Within DFT (PBEsol), MgMn3Se3Te [P3m1] (remark: not the ground state; without LO-TO splitting) is found to have a highest-frequency Γ mode without LO–TO splitting of 276 cm-1.